DFT results

With r2SCAN with independent particles and G0W0's gap, we obtain for Zn3Te2Se [Cc] a maximum theoretical power conversion efficiency (PCE) of a solar absorber layer 100 nm thick of 6.4 %.
With an independent-particle absorption spectrum (r2SCAN+U), we obtain for Ca2TiWO6 [P21/c] a maximum theoretical power conversion efficiency (PCE) of a solar absorber layer 100 nm thick of 14.1 %.
Calculations on double perovskite Ba2MnWO6 [Fm-3m] with an independent-particle absorption spectrum (r2SCAN+U) yield a maximum theoretical power conversion efficiency (PCE) of a solar absorber layer 100 nm thick of 3.2 %.